* Li2CaSn2 in I4/mmm, no. 139: DFT (PBE) volume per atom 25 Å3/atom